{"compound": "O3 adsorbed on Ir(211) precovered with 1.6 acac per nm²", "system": "1.82 nm² cell, acac: acetylacetonate", "method": "RPBE//rev-vdW-DF2", "remark": "the same calculation in rev-vdW-DF2 missed its lab check on clean surfaces; includes a transfer of charge that depends on the cell, and is probably overstated; an adsorbed state may be short-lived; only a state on top of the layer, and a chemisorbed one may have been missed; it may split as it lands; the layer has a lower arrangement that the search missed; the search may have missed a lower arrangement of the layer", "adsorption energy, with more negative values meaning stronger binding [eV]": -0.67}
{"compound": "POF3 adsorbed on Rh(100)", "method": "RPBE//rev-vdW-DF2", "remark": "the same calculation in rev-vdW-DF2 missed its lab check", "adsorption energy, with more negative values meaning stronger binding [eV]": 0.20, "ΔE_form (ref. H2O(g), PH3(g), HF(g), H2(g)) [eV]": -1.02}
{"compound": "CH4 on fluorinated bixbyite Y2O3(111) (9.3 F/nm²)", "system": "not dissociated, surface concentration 0.52E14 cm-2", "method": "ωB97M-V//r2SCAN+rVV10", "remark": "not checked against measurements; one of several forms of this termination", "Ead (negative values indicate attraction to the surface) [eV]": -0.20}
{"compound": "SiCl4 adsorbed on Si-terminated IrSi(011) (axes b < a < c) precovered with 3.8 PF3 per nm²", "system": "surface cell area 1.57 nm²", "method": "RPBE//rev-vdW-DF2", "remark": "the same calculation in rev-vdW-DF2 missed its lab check on clean surfaces", "adsorption energy, with more negative values meaning stronger binding [eV]": 0.34, "ΔΔE_ads vs. clean surface (positive = weaker binding) [eV]": 0.06}
{"compound": "Ru(EtCp)2 adsorbed on Al-terminated RuAl(100) precovered with 22.3 Ru per nm²", "system": "1.61 nm² cell", "method": "optB88-vdW//rev-vdW-DF2", "remark": "the same calculation in rev-vdW-DF2 missed its lab check on clean surfaces; an adsorbate's ring lies on the surface, and has nearly left its metal; it may split as it lands; the search may have missed a lower arrangement of the layer", "adsorption energy, with more negative values meaning stronger binding [eV]": -5.12}
{"compound": "SiH3N(CH3)2 adsorbed on Si-terminated NiSi2(111) precovered with 8.7 Cl per nm²", "system": "1.15 nm² cell", "method": "optB88-vdW//rev-vdW-DF2", "remark": "the same calculation in rev-vdW-DF2 missed its lab check on clean surfaces; the surface itself rearranges", "adsorption energy, with more negative values meaning stronger binding [eV]": -0.54}
{"compound": "SF6 adsorbed on bare Cu2O(111)", "system": "coverage 0.81 per nm², intact", "method": "r2SCAN+rVV10", "remark": "not checked against measurements; at best metastable, as a reacted form is lower in r2SCAN+rVV10", "Ead (negative values indicate attraction to the surface) [eV]": -0.36}
{"compound": "Al(CH3)3 on acac-precovered Mo(321) (1.8 acac/nm²)", "system": "1.67 nm² cell, acac: acetylacetonate", "method": "rev-vdW-DF2", "remark": "this method missed its lab check on clean surfaces; an adsorbed state may be short-lived; it may split as it lands; the layer has a lower arrangement that the search missed", "adsorption energy, with more negative values meaning stronger binding [eV]": -2.11}
{"compound": "SiH2(NHtBu)2 adsorbed on a free monolayer of MoS2, with one top S in 16 missing", "system": "not dissociated, surface concentration 0.72E14 cm-2", "method": "ωB97M-V//r2SCAN+rVV10", "remark": "not checked against measurements", "Ead (negative values indicate attraction to the surface) [eV]": -0.85}
{"compound": "Al(C2H5)3 adsorbed on Al-terminated Al3Ti(110) precovered with 7.1 Br per nm²", "system": "surface cell area 1.4 nm²", "method": "rev-vdW-DF2", "remark": "this method missed its lab check on clean surfaces; the surface itself rearranges; the layer has a lower arrangement that the search missed; the search may have missed a lower arrangement of the layer; may include a further rebuilding of the surface", "adsorption energy, with more negative values meaning stronger binding [eV]": -0.72}
{"compound": "NH3 adsorbed on Ru(10-15) precovered with 1.8 (EtCp) per nm²", "system": "1.69 nm² cell", "method": "RPBE//rev-vdW-DF2", "remark": "the same calculation in rev-vdW-DF2 missed its lab check on clean surfaces", "adsorption energy, with more negative values meaning stronger binding [eV]": -0.27}
{"compound": "atomic Cl on the (100) facet of CoSi with mixed Co/Si termination in the presence of 1.9 Cp ligands per square nanometre", "system": "surface cell area 1.56 nm²", "method": "optB88-vdW//rev-vdW-DF2", "remark": "the same calculation in rev-vdW-DF2 missed its lab check on clean surfaces", "adsorption energy, with more negative values meaning stronger binding [eV]": -3.53}
{"compound": "N2H4/InP(110), clean surface", "system": "not dissociated, surface concentration 0.68E14 cm-2", "method": "ωB97M-V//r2SCAN+rVV10", "remark": "the same calculation in r2SCAN+rVV10 missed its lab check", "Ead (negative values indicate attraction to the surface) [eV]": -1.34}
{"compound": "SiH3N(CH3)2 adsorbed on Si-terminated CoSi2(111) precovered with 6.3 CH2CHCH2 per nm²", "system": "1.12 nm² cell", "method": "RPBE//rev-vdW-DF2", "remark": "the same calculation in rev-vdW-DF2 missed its lab check on clean surfaces; the surface itself rearranges; the search may have missed a lower arrangement of the layer", "adsorption energy, with more negative values meaning stronger binding [eV]": 0.21}
{"compound": "SiMe3F adsorbed on bare monoclinic HfO2(-111)", "system": "coverage 0.76 per nm², intact", "method": "RPBE-D3//r2SCAN+rVV10", "remark": "not checked against measurements; at best metastable, as a reacted form is lower in r2SCAN+rVV10", "Ead (negative values indicate attraction to the surface) [eV]": -0.79}
{"compound": "RuCp2 adsorbed on bare monoclinic WO3(001)", "system": "not dissociated, surface concentration 0.92E14 cm-2", "method": "rev-vdW-DF2//r2SCAN+rVV10", "remark": "not checked against measurements; the gap nearly closes, so it's sensitive to the cell and method", "Ead (negative values indicate attraction to the surface) [eV]": -0.88}
{"compound": "ZnEt2 adsorbed on fluorinated hexagonal La2O3(0001), with 15.0 F per nm²", "system": "coverage 0.83 per nm², intact", "method": "rev-vdW-DF2//r2SCAN+rVV10", "remark": "not checked against measurements; one of several forms of this termination; the surface is metastable, as it has a lower form", "Ead (negative values indicate attraction to the surface) [eV]": -0.50}
{"compound": "InMe3 adsorbed on zinc-blende ZnS(110), with one H2S for each top Zn, a third of them split into SH and H", "system": "not dissociated, surface concentration 0.82E14 cm-2", "method": "ωB97M-V//r2SCAN+rVV10", "remark": "not checked against measurements", "Ead (negative values indicate attraction to the surface) [eV]": -0.91}
{"compound": "W(NtBu)2(NMe2)2 adsorbed on Si0.5Ge0.5(100), with OH on each dimer's Si and H on its Ge, on alternate sides of the row", "system": "coverage 0.41 per nm², intact", "method": "RPBE-D3//r2SCAN+rVV10", "remark": "not checked against measurements; one random arrangement of the alloy", "Ead (negative values indicate attraction to the surface) [eV]": -0.89}
{"compound": "AlMe2(OiPr) adsorbed on Si(111), with one Cl on each top Si atom", "system": "not dissociated, surface concentration 0.87E14 cm-2", "method": "rev-vdW-DF2//r2SCAN+rVV10", "remark": "not checked against measurements; counts from the monomer, though the vapour can be largely dimers; at best metastable, as a reacted form is lower in r2SCAN+rVV10", "Ead (negative values indicate attraction to the surface) [eV]": -0.44}
{"compound": "AlMe2(OiPr) adsorbed on bare β-Ga2O3(010)", "system": "not dissociated, surface concentration 0.73E14 cm-2", "method": "rev-vdW-DF2//r2SCAN+rVV10", "remark": "not checked against measurements; counts from the monomer, though the vapour can be largely dimers; the surface is metastable, as it has a lower form; at best metastable, as a reacted form is lower in r2SCAN+rVV10", "Ead (negative values indicate attraction to the surface) [eV]": -3.79}
{"compound": "N2O adsorbed on Ge(100)-(2×1), with one OH and one H on each dimer, and every OH on the same side of the row", "system": "coverage 0.78 per nm², intact", "method": "rev-vdW-DF2//r2SCAN+rVV10", "remark": "not checked against measurements; at best metastable, as a reacted form is lower in r2SCAN+rVV10", "Ead (negative values indicate attraction to the surface) [eV]": -0.25}
{"compound": "NbBr5 adsorbed on Si-terminated NbSi2(10-12) precovered with 6.5 Br per nm²", "system": "surface cell area 1.53 nm²", "method": "optB88-vdW//rev-vdW-DF2", "remark": "the same calculation in rev-vdW-DF2 missed its lab check on clean surfaces; the surface itself rearranges", "adsorption energy, with more negative values meaning stronger binding [eV]": -0.76}
{"compound": "SiH3CH3* on Si-terminated TaSi2(10-12) precovered by CH3* at 7.9 nm⁻²", "system": "surface cell area 1.53 nm²", "method": "optB88-vdW//rev-vdW-DF2", "remark": "the same calculation in rev-vdW-DF2 missed its lab check on clean surfaces; the surface itself rearranges; the layer rearranges into a lower form than its reference; an adsorbed state may be short-lived", "adsorption energy, with more negative values meaning stronger binding [eV]": -0.13}